First-principles data

Crystal & Space group & Case & Method & Average volume per atom [Å³/atom] \\
\hline
PtSnV2Se8 & P3m1 & under biaxial strain of +1% in the (0001) plane & rev-vdW-DF2 & 22.3 \\
HfZr2SnS8 & I-4 & P = 2 GPa & PBEsol & 19.9 \\